Computed values

formula & space group & case & method & surface energy γ [J m-2] \\
\hline
PrPt2 & Fd-3m & (111) surface & DFT (r2SCAN) & 1.48 \\